{"formula": "Zr2FeP", "sg": "Amm2", "xc": "r²SCAN", "field gradient Vzz (Fe) [×10²¹ V/m²]": 2.90, "field gradient's asymmetry (Fe)": 0.76, "field gradient Vzz (P) [×10²¹ V/m²]": 0.98, "field gradient's asymmetry (P)": 0.96}
{"formula": "hexagonal ScRh6As4", "sg": "#187", "xc": "r²SCAN", "resistivity times mean free path along worst axis [×10⁻¹⁶ Ω m²]": 22.8}
{"formula": "Nb4V2Si5", "sg": "Ibam", "xc": "r²SCAN", "reflectance (450 nm) [%]": 49, "reflectance (550 nm) [%]": 49, "reflectance (633 nm) [%]": 50, "reflectance (650 nm) [%]": 50}
{"formula": "Li3AgAt4", "sg": "I-42m", "xc": "HSE06", "theoretical least direct gap [eV]": 3.28, "theoretical band gap with spin-orbit coupling [eV]": 2.37, "theoretical least direct gap with spin-orbit coupling [eV]": 2.37}